DFT results

Q: What does BLYP give for a neutral O interstitial in Ti6NO2 (space group P-31m) (27-atom cell)?
A: The density of states within about 0.4 eV of the Fermi energy is 0.644 states/eV per atom.

Q: What does rev-vdW-DF2 give for TaNb (space group Fd-3m)?
A: The density of states within about 0.4 eV of the Fermi energy is 1.417 states/eV per atom.

Q: What does HSEsol give for the Ir_Co defect (site 1 of 3) in RuCo₅Al₆ (space group C2/m) (site fraction 1/15)?
A: The density of states within about 0.4 eV of the Fermi energy is 0.132 states/eV per atom.

Task: estimate the DFT (r2SCAN) result for the Hf_Zr defect in ZrTiPd (space group P4/nmm) (site fraction 1/8).
Answer: density of states within about 0.4 eV of the Fermi energy 0.753 states/eV per atom

Task: estimate the vdW-DF-cx result for Ti2AlC MAX phase (space group P63/mmc).
Answer: density of states within about 0.4 eV of the Fermi energy 0.402 states/eV per atom

Task: estimate the HISS result for the neutral Cᵢ defect in Hf₃NbAl₂C₂ (space group P3m1) (simulation box of 32 atoms).
Answer: density of states within about 0.4 eV of the Fermi energy 0.281 states/eV per atom

Task: estimate the DFT (r2SCAN) result for the neutral Hᵢ defect in BaRh₂B₂ (space group I4/mmm) (simulation box of 25 atoms).
Answer: density of states within about 0.4 eV of the Fermi energy 0.282 states/eV per atom

Q: What does DFT (PBEsol) give for Cr₄SnSe₈ (space group R-3m)?
A: The density of states within about 0.4 eV of the Fermi energy is 0.504 states/eV per atom, the spin polarisation of the electronic states near the Fermi level is 81.24 % and the maximum local spin moment is 2.795 Bohr magnetons.

Task: estimate the vdW-DF3-opt2 result for Hf₂Ge (space group I4/mcm).
Answer: density of states within about 0.4 eV of the Fermi energy 0.454 states/eV per atom

Task: estimate the vdW-DF2 result for the K_Cs defect in CsAgCl₃ (space group I4/mmm) (site fraction 1/6).
Answer: density of states within about 0.4 eV of the Fermi energy 0.280 states/eV per atom

Q: What does hybrid DFT (HSE06) give for the neutral v_V defect in VCr₃ (space group Cmcm) (simulation box of 32 atoms)?
A: The density of states within about 0.4 eV of the Fermi energy is 0.503 states/eV per atom.

Q: What does MS0 give for the Pt_Au defect (site 2 of 3) in YPd₄Au₃ (space group Pmma) (site fraction 1/12)?
A: The density of states within about 0.4 eV of the Fermi energy is 0.418 states/eV per atom.